Calculated properties

cotunnite-type plumbous bromide, electron carriers; r2SCAN+SOC; peak thermoelectric power factor per relaxation time at 300 K 12 ×10¹⁰ W/(m K² s); peak thermoelectric power factor per relaxation time at 600 K 22 ×10¹⁰ W/(m K² s); peak thermoelectric power factor per relaxation time at 900 K 30 ×10¹⁰ W/(m K² s)
Li6O(PO4)Br [F-43m, cubic], positive charge carriers (holes); r2SCAN+SOC (remark: The holes are so heavy that they may hop rather than move in bands, which the calculation assumes); peak thermoelectric power factor per relaxation time at 300 K 4.0 ×10¹⁰ W/(m K² s); peak thermoelectric power factor per relaxation time at 600 K 3.9 ×10¹⁰ W/(m K² s); peak thermoelectric power factor per relaxation time at 900 K 4.1 ×10¹⁰ W/(m K² s)
Bi3In3S8 [R-3m, rhombohedral], electron carriers; HSE06+SOC; peak thermoelectric power factor per relaxation time at 300 K 0.32 ×10¹⁰ W/(m K² s); peak thermoelectric power factor per relaxation time at 600 K 0.83 ×10¹⁰ W/(m K² s); peak thermoelectric power factor per relaxation time at 900 K 1.3 ×10¹⁰ W/(m K² s)
α-Na2PtO3, positive charge carriers (holes); HSE06+SOC; peak thermoelectric power factor per relaxation time at 300 K 23 ×10¹⁰ W/(m K² s); peak thermoelectric power factor per relaxation time at 600 K 34 ×10¹⁰ W/(m K² s); peak thermoelectric power factor per relaxation time at 900 K 33 ×10¹⁰ W/(m K² s)
CuGa3P2Se2 [P-4m2, tetragonal], electron carriers; HSE06+SOC; peak thermoelectric power factor per relaxation time at 300 K for a thermopower magnitude of 100 μV/K or more 4.9 ×10¹⁰ W/(m K² s); peak thermoelectric power factor per relaxation time at 600 K for a thermopower magnitude of 100 μV/K or more 23 ×10¹⁰ W/(m K² s)
GeTa2O6 [Cc, monoclinic], electron carriers; HSE06+SOC; peak thermoelectric power factor per relaxation time at 300 K 17 ×10¹⁰ W/(m K² s); peak thermoelectric power factor per relaxation time at 600 K 23 ×10¹⁰ W/(m K² s); peak thermoelectric power factor per relaxation time at 900 K 26 ×10¹⁰ W/(m K² s)
GaSbS3 [Pnma], holes; r2SCAN+SOC; peak thermoelectric power factor per relaxation time at 300 K 22 ×10¹⁰ W/(m K² s); peak thermoelectric power factor per relaxation time at 600 K 33 ×10¹⁰ W/(m K² s); peak thermoelectric power factor per relaxation time at 900 K 38 ×10¹⁰ W/(m K² s)
In6Se7 [P2_1/m, monoclinic], electron carriers; r2SCAN+SOC (remark: The undoped crystal's own electrons and holes change the coefficient by 10 μV/K or more up to 10¹⁸ per cm³ at 300 K, up to 10¹⁹ at 600 K and up to 10²⁰ at 900 K, and the second set's often at heavier doping and lower temperature too. Those values hang on the gap, and on giving electrons and holes the same relaxation time. r2SCAN usually makes a gap too narrow. HSE06 gives these bands a gap of 0.30 eV); peak thermoelectric power factor per relaxation time at 300 K 5.3 ×10¹⁰ W/(m K² s); peak thermoelectric power factor per relaxation time at 600 K 16 ×10¹⁰ W/(m K² s); peak thermoelectric power factor per relaxation time at 900 K 27 ×10¹⁰ W/(m K² s)
Cs2Hg3Ge2S8 [P-1, triclinic], electron carriers; r2SCAN+SOC; peak thermoelectric power factor per relaxation time at 300 K 5.8 ×10¹⁰ W/(m K² s); peak thermoelectric power factor per relaxation time at 600 K 14 ×10¹⁰ W/(m K² s); peak thermoelectric power factor per relaxation time at 900 K 22 ×10¹⁰ W/(m K² s)
ordered Mg0.5Cd0.5Se0.5S0.5 [R3m, rhombohedral], electron carriers; r2SCAN+SOC; peak thermoelectric power factor per relaxation time at 300 K 1.7 ×10¹⁰ W/(m K² s); peak thermoelectric power factor per relaxation time at 600 K 4.7 ×10¹⁰ W/(m K² s); peak thermoelectric power factor per relaxation time at 900 K 8.5 ×10¹⁰ W/(m K² s)
cadmium monosulfide [R3m, rhombohedral], positive charge carriers (holes); HSE06+SOC; peak thermoelectric power factor per relaxation time at 300 K 11 ×10¹⁰ W/(m K² s); peak thermoelectric power factor per relaxation time at 600 K 31 ×10¹⁰ W/(m K² s); peak thermoelectric power factor per relaxation time at 900 K 53 ×10¹⁰ W/(m K² s)
CdBeS2 [P-4m2], holes; HSE06+SOC; peak thermoelectric power factor per relaxation time at 300 K 9.9 ×10¹⁰ W/(m K² s); peak thermoelectric power factor per relaxation time at 600 K 27 ×10¹⁰ W/(m K² s); peak thermoelectric power factor per relaxation time at 900 K 51 ×10¹⁰ W/(m K² s)
delafossite silver gallate [R-3m, rhombohedral], electron carriers; HSE06+SOC; peak thermoelectric power factor per relaxation time at 300 K 2.7 ×10¹⁰ W/(m K² s); peak thermoelectric power factor per relaxation time at 600 K 7.5 ×10¹⁰ W/(m K² s); peak thermoelectric power factor per relaxation time at 900 K 14 ×10¹⁰ W/(m K² s)
SrYScTe4 [P2/m], holes; HSE06+SOC; peak thermoelectric power factor per relaxation time at 300 K for a thermopower magnitude of 100 μV/K or more 2.7 ×10¹⁰ W/(m K² s); peak thermoelectric power factor per relaxation time at 600 K for a thermopower magnitude of 100 μV/K or more 8.9 ×10¹⁰ W/(m K² s)
silver tetrathioarsenate [P-43n, cubic], electron carriers; r2SCAN+SOC (remark: The undoped crystal's own electrons and holes change the coefficient by 10 μV/K or more up to 10¹⁸ per cm³ at 900 K, and the second set's often at heavier doping and lower temperature too. Those values hang on the gap, and on giving electrons and holes the same relaxation time. r2SCAN usually makes a gap too narrow. HSE06 gives these bands a gap of 1.38 eV); peak thermoelectric power factor per relaxation time at 300 K 6.5 ×10¹⁰ W/(m K² s); peak thermoelectric power factor per relaxation time at 600 K 21 ×10¹⁰ W/(m K² s); peak thermoelectric power factor per relaxation time at 900 K 30 ×10¹⁰ W/(m K² s)
ErS2 [P4/nmm, tetragonal], electron carriers; r2SCAN+SOC (remark: The undoped crystal's own electrons and holes change the coefficient by 10 μV/K or more up to 10²¹ per cm³ at 300 K, up to 10²¹ at 600 K and up to 10²¹ at 900 K, and the second set's often at heavier doping and lower temperature too. Those values, of which some even have their sign reversed, hang on the overlap, and on giving electrons and holes the same relaxation time. r2SCAN can close a real gap); peak thermoelectric power factor per relaxation time at 300 K 7.6e-05 ×10¹⁰ W/(m K² s)
zircon erbium vanadate, electron carriers; r2SCAN+SOC; peak thermoelectric power factor per relaxation time at 300 K 4.4 ×10¹⁰ W/(m K² s); peak thermoelectric power factor per relaxation time at 600 K 12 ×10¹⁰ W/(m K² s); peak thermoelectric power factor per relaxation time at 900 K 20 ×10¹⁰ W/(m K² s)
MgSO4·H2O [C2/c], electrons; HSE06+SOC; peak thermoelectric power factor per relaxation time at 300 K 3.0 ×10¹⁰ W/(m K² s); peak thermoelectric power factor per relaxation time at 600 K 8.3 ×10¹⁰ W/(m K² s); peak thermoelectric power factor per relaxation time at 900 K 15 ×10¹⁰ W/(m K² s)
IrPTe [Pbca, orthorhombic], positive charge carriers (holes); HSE06+SOC; peak thermoelectric power factor per relaxation time at 300 K 17 ×10¹⁰ W/(m K² s); peak thermoelectric power factor per relaxation time at 600 K 35 ×10¹⁰ W/(m K² s); peak thermoelectric power factor per relaxation time at 900 K 45 ×10¹⁰ W/(m K² s)
zincblende magnesium monosulfide, electron carriers; r2SCAN+SOC; peak thermoelectric power factor per relaxation time at 300 K for a thermopower magnitude of 100 μV/K or more 2.8 ×10¹⁰ W/(m K² s); peak thermoelectric power factor per relaxation time at 600 K for a thermopower magnitude of 100 μV/K or more 26 ×10¹⁰ W/(m K² s)
Ba2PN3 [P-1, triclinic], positive charge carriers (holes); HSE06+SOC; peak thermoelectric power factor per relaxation time at 300 K 14 ×10¹⁰ W/(m K² s); peak thermoelectric power factor per relaxation time at 600 K 22 ×10¹⁰ W/(m K² s); peak thermoelectric power factor per relaxation time at 900 K 23 ×10¹⁰ W/(m K² s)
NaMgSb [P4/nmm], electrons; r2SCAN+SOC; peak thermoelectric power factor per relaxation time at 300 K 10 ×10¹⁰ W/(m K² s); peak thermoelectric power factor per relaxation time at 600 K 32 ×10¹⁰ W/(m K² s); peak thermoelectric power factor per relaxation time at 900 K 60 ×10¹⁰ W/(m K² s)
SrGa2(P2O7)2 [P-1], holes; HSE06+SOC (remark: The holes are so heavy that they may hop rather than move in bands, which the calculation assumes); peak thermoelectric power factor per relaxation time at 300 K 8.4 ×10¹⁰ W/(m K² s); peak thermoelectric power factor per relaxation time at 600 K 12 ×10¹⁰ W/(m K² s); peak thermoelectric power factor per relaxation time at 900 K 12 ×10¹⁰ W/(m K² s)
Ca5SnS6 [C2/m], electrons; HSE06+SOC; peak thermoelectric power factor per relaxation time at 300 K 11 ×10¹⁰ W/(m K² s); peak thermoelectric power factor per relaxation time at 600 K 29 ×10¹⁰ W/(m K² s); peak thermoelectric power factor per relaxation time at 900 K 48 ×10¹⁰ W/(m K² s)
Y4N2Te2S [C2/m, monoclinic], positive charge carriers (holes); r2SCAN+SOC (remark: The undoped crystal's own electrons and holes change the coefficient by 10 μV/K or more up to 10¹⁸ per cm³ at 900 K, and the second set's often at heavier doping and lower temperature too. Those values hang on the gap, and on giving electrons and holes the same relaxation time. r2SCAN usually makes a gap too narrow. HSE06 gives these bands a gap of 1.51 eV); peak thermoelectric power factor per relaxation time at 300 K 7.7 ×10¹⁰ W/(m K² s); peak thermoelectric power factor per relaxation time at 600 K 16 ×10¹⁰ W/(m K² s); peak thermoelectric power factor per relaxation time at 900 K 28 ×10¹⁰ W/(m K² s)
rock-salt calcium monosulfide [Fm-3m, cubic], electron carriers; r2SCAN+SOC; peak thermoelectric power factor per relaxation time at 300 K 11 ×10¹⁰ W/(m K² s); peak thermoelectric power factor per relaxation time at 600 K 30 ×10¹⁰ W/(m K² s); peak thermoelectric power factor per relaxation time at 900 K 54 ×10¹⁰ W/(m K² s)
BaAu2S2 [I4_1/amd, tetragonal], positive charge carriers (holes); HSE06+SOC; peak thermoelectric power factor per relaxation time at 300 K 14 ×10¹⁰ W/(m K² s); peak thermoelectric power factor per relaxation time at 600 K 30 ×10¹⁰ W/(m K² s); peak thermoelectric power factor per relaxation time at 900 K 42 ×10¹⁰ W/(m K² s)
PbZrF6 [Cmme], holes; HSE06+SOC; peak thermoelectric power factor per relaxation time at 300 K 14 ×10¹⁰ W/(m K² s); peak thermoelectric power factor per relaxation time at 600 K 35 ×10¹⁰ W/(m K² s); peak thermoelectric power factor per relaxation time at 900 K 45 ×10¹⁰ W/(m K² s)
ordered In0.5Ga0.5S [I4/mcm, tetragonal], positive charge carriers (holes); r2SCAN+SOC (remark: The undoped crystal's own electrons and holes change the coefficient by 10 μV/K or more up to 10²⁰ per cm³ at 300 K, up to 10²⁰ at 600 K and up to 10²⁰ at 900 K, and the second set's often at heavier doping and lower temperature too. Those values, of which some even have their sign reversed, hang on the overlap, and on giving electrons and holes the same relaxation time. r2SCAN can close a real gap. HSE06 gives these bands no gap); peak thermoelectric power factor per relaxation time at 600 K for a thermopower magnitude of 100 μV/K or more 42 ×10¹⁰ W/(m K² s)
AgMg2InTe4 [I-42m, tetragonal], electron carriers; HSE06+SOC; peak thermoelectric power factor per relaxation time at 300 K 3.6 ×10¹⁰ W/(m K² s); peak thermoelectric power factor per relaxation time at 600 K 12 ×10¹⁰ W/(m K² s); peak thermoelectric power factor per relaxation time at 900 K 22 ×10¹⁰ W/(m K² s)
Ag2PdO2 [Immm, orthorhombic], positive charge carriers (holes); r2SCAN+SOC (remark: The undoped crystal's own electrons and holes change the coefficient by 10 μV/K or more up to 10¹⁸ per cm³ at 300 K, up to 10²⁰ at 600 K and up to 10²⁰ at 900 K, and the second set's often at heavier doping and lower temperature too. Those values, of which some even have their sign reversed, hang on the gap, and on giving electrons and holes the same relaxation time. r2SCAN usually makes a gap too narrow. HSE06 gives these bands a gap of 1.10 eV); peak thermoelectric power factor per relaxation time at 300 K 16 ×10¹⁰ W/(m K² s); peak thermoelectric power factor per relaxation time at 600 K 41 ×10¹⁰ W/(m K² s); peak thermoelectric power factor per relaxation time at 900 K 65 ×10¹⁰ W/(m K² s)
HgGeSe [P3m1], holes; HSE06+SOC; peak thermoelectric power factor per relaxation time at 300 K 8.4 ×10¹⁰ W/(m K² s); peak thermoelectric power factor per relaxation time at 600 K 21 ×10¹⁰ W/(m K² s); peak thermoelectric power factor per relaxation time at 900 K 32 ×10¹⁰ W/(m K² s)